Computed values

With DFT (PBEsol), we obtain for tetragonal Sr2HfTiO6 (P4/mmm) a lattice parameter a of 5.644 Å, a lattice constant c of 4.023 Å, a mass per unit volume of 6.448 g/cc, a mean nearest-neighbour distance of 2.137 Å, a shortest O–neighbor distance in the first coordination shell of 1.939 Å and a maximum distance from O to its first-shell neighbors of 2.052 Å. Experimentally, ZnTe (cubic, F-43m) has a density of 5.636 g/cm³ (single crystal, 298 K). With DFT (PBEsol), we obtain for ZnTe (P63mc) a lattice parameter a of 4.278 Å, a lattice constant c of 14.02 Å, a mass per unit volume of 5.768 g/cc and a mean nearest-neighbour distance of 2.620 Å. With PBE+U, we obtain for Fe4B3C3O15 (R3) a lattice parameter a of 13.27 Å and a lattice constant c of 6.385 Å. Calculations on orthorhombic MgZn3O4 (Pmm2) (-2% biaxial strain parallel to (001)) with DFT (PBEsol) yield a lattice parameter a of 3.171 Å, a cell length b of 6.322 Å, a lattice constant c of 4.676 Å, a mass per unit volume of 5.039 g/cc, a mean nearest-neighbour distance of 1.964 Å and a shortest O–neighbor distance in the first coordination shell of 1.953 Å.